Simulation summary

At the DFT (PBEsol) level, ordered In0.5Ga0.25Al0.25N (P3m1) shows a theoretical widest DOS gap near the Fermi level EF of 0.468 eV and a theoretical energy gap between occupied and unoccupied states of 0.468 eV.

At the DFT (PBEsol) level, a (100)-oriented tantalum pentoxide surface (Pmmn) (7.7 Å thick) shows an avg. NN distance rNN of 1.898 Å, a distance between the top and bottom atomic planes of the slab of 6.315 Å and a minimum atomic pair distance r_min of 1.851 Å.